According to optB88-vdW, monoclinic Mo₂WS₃Se₃ (space group #8) (remark: doubtful) has an average electron effective mass of 0.60 mₑ.
According to PBE+D3, the Sb_{P} defect in a sheet of P (elemental phosphorus) (+0.8% in-plane biaxial strain, 3.12% Sb doping) (remark: doubtful) has an E_vac − E_VBM of 4.9 eV.
At the PBE level, the rhombohedral ordered Sc₀.₇₅In₀.₂₅N (112̄0) surface (space group #166) (4.8 Å thick) shows a WF of 3.6 eV.
According to LDA, Janus PtSSe (space group P3m1) (remark: doubtful: it includes the strain energy of another functional's geometry) has a formation enthalpy of -0.5 eV per atom.